Calculated properties

When trigonal WMo<sub>2</sub>O<sub>8</sub> [No. 164] is calculated with DFT-HSE06, the computed band gap E<sub>g</sub> is 0.0 eV.